r2SCAN+rVV10 predicts that MgCp2 adsorbed on bare In0.5Ga0.5As(110) (adsorbed without dissociation, 0.69/nm²) (remark: partly dissociated, with a bond stretched by over 18%; the alloy is an ordered stand-in) has a shortest Mg(adsorbate)-As(surface) bond length of 2.58 Å, a shortest C(adsorbate)-Ga(surface) bond length of 2.21 Å, a largest change in magnesium-carbon bond length on adsorption of 1.387 Å, a largest Δr(C–C) upon adsorption of -0.036 Å and a largest change in carbon-hydrogen bond length on adsorption of 0.010 Å.